DFT results

rev-vdW-DF2 predicts that GeH₄ on the bare cobalt (0001) surface (coverage 1.19 per nm², reacted: split into GeH (on Co) and 3 × H (on Co), 3 Ge-H bonds opened) has a shortest bond from adsorbate Ge to surface Co of 2.30 Å.